B6MoNb2 in P6/mmm
functional: r2SCAN
bulk modulus B: 292 GPa